With PBEsol (partly with r2SCAN force constants) + T-matrix and Boltzmann transport, we obtain for Y on Si's site in 4H-SiC (space group P63mc) (4H polytype, quasi-cubic (k) Si site, charge -1, no free-carrier scattering, 1e20 defects/cm³, averaged over directions) (remark: the same calculation in r2SCAN missed its lab check on dopants that give free carriers; the defect's scattering is probably a little low; from a small supercell, whose images affect the defect strongly) a reduction of the lattice thermal conductivity at 300 K of 65 % and an added thermal resistivity at 300 K of 4.4 m K/kW.